Compound & Case & Theory & Magnetic moment within the TiO's atomic spheres (at 103.59 fs) [μB] & Magnetic moment within the TiO's atomic spheres (at 128.36 fs) [μB] \\
\hline
initially bare TiN(100), with N replaced by O at 2.8 per nm² & recoil ejection of TiO from the surface, Ti at z_top − 0.22 Å (z_top = highest atom), TiO kicked as one unit along the outward normal with its shared ligands, bonded to the surface via 3 Ti-N, 1 Ti-O and 4 O-Ti, A = 0.71 nm², T = 0 K, 11.07 eV recoil, single trajectory & r²SCAN molecular dynamics & 1.12 & 1.09 \\